Calculated properties

DD-PBE0 on HSE06 geometries predicts that Zn replacing Sn adjacent to N replacing O (Zn(Sn)–N(O)) in rutile SnO2 (P4_2/mnm) (charge +2, spin 1/2, about C1 symmetry, nucleus: Sn with 6 O at 2.03 to 2.30 Å, 3.34 Å from the atom with the most spin) (remark: the isotropic part lacks core polarization) has a Fermi contact term of the ¹¹⁹Sn hyperfine interaction of -45.5 MHz and an anisotropic ¹¹⁹Sn hyperfine coupling constant b (A∥ = a + 2b) of -2.73 MHz.